DFT results

rev-vdW-DF2//r2SCAN+rVV10 run on bare Cu(111), reaction HfCp(NMe2)3 → C11H22HfN3* + H* (by C-H scission; HfCp(NMe2)3 = (cyclopentadienyl)tris(dimethylamido)hafnium) at a full inhibitor layer of butylamine (bound by BuNH2 → C4H10N* + ½ H2; 6.1 per nm²), 1.48 nm² cell (remark: not checked against measurements; a surface atom is drawn up, over an unknown barrier; from a constrained structure, not a true saddle) finished: ΔE‡ relative to the separated reactants = 3.88 eV, activation energy from the adsorbed state = 4.31 eV, TS energy on the inhibited surface relative to that on the uninhibited surface, each at its best site = 4.23 eV